the gas-phase dissociative electron attachment e⁻ + Me2C=CH2 → CH3C(CH2)2 + H⁻, parent molecule: isobutene
functional: PBE0-D3(BJ)//ωB97X-D3(BJ)
remark: not checked against measurements
thermodynamic threshold (T = 0 K): 3.01 eV

the gas-phase dissociative ionization e⁻ + Si(vinyl)Cl3 → Si(vinyl)Cl2 + Cl⁺ + 2 e⁻
functional: ωB97M-V//ωB97X-D3(BJ)
remark: not checked against measurements
thermodynamic threshold (T = 0 K): 17.81 eV

gas-phase dissociative electron attachment e⁻ + APTES → CH3CH2OSi(O)(OCH2CH3)CH2CH2CH2NH2 + C2H5⁻, parent molecule: (3-aminopropyl)triethoxysilane
functional: PBE0-D3(BJ)//ωB97X-D3(BJ)
remark: not checked against measurements
thermodynamic threshold (T = 0 K): 4.04 eV

the gas-phase dissociative electron attachment e⁻ + SnMe2F → SnMe2⁻ + F
functional: B2GP-PLYP-D3(BJ)//ωB97X-D3(BJ)
remark: not checked against measurements
thermodynamic threshold (T = 0 K): 3.27 eV